Calculated properties

Formula & Case & Theory & Remark & Result \\
\hline
amorphous porous organosilicate (SiCOH) with a 2:3 molar ratio of methyl groups to silicon (Si$_{27}$C$_{18}$O$_{45}$H$_{54}$ structural model) & reaction Si-CH3 + H2S → Si-SH + CH4 of one molecule with one Si-CH3 bond, unreacted molecule beside one 1.84 Å bond chosen for a low-energy saddle point, where the attacked Si has 3 O and 1 C neighbours and the leaving C has 3 H and 1 Si, its other bonds lying at 111°, 111° and 111° to this one & r2SCAN+rVV10 & the glass is a bond-switching model & Si–C distance for the scissile bond (attacked to departing atom) 1.84 Å; internuclear distance r between the attacked silicon and the sulfur of the attacking molecule 4.16 Å; r(S_mol···H_transferred) 1.34 Å; separation between the departing carbon and the hydrogen being transferred 5.64 Å \\
amorphous silicon oxycarbide with 9% C and no H (modelled as Si42C10O64) & reaction Si-C + CH3OH → Si-OCH3 + H-C of one molecule with one Si-C bond, at one 1.94 Å bond picked for a low transition state, with the attacked Si bonded to 3 O and 1 C, and the leaving C to 4 Si at angles of 106°, 110° and 114° to the bond, with the molecule beside it, before it reacts & r2SCAN+rVV10 & the glass is a bond-switching model & Si–C distance for the scissile bond (attacked to departing atom) 1.99 Å; internuclear distance r between the attacked silicon and the oxygen of the attacking molecule 2.22 Å; r(O_mol···H_transferred) 0.97 Å; separation between the departing carbon and the hydrogen being transferred 3.19 Å \\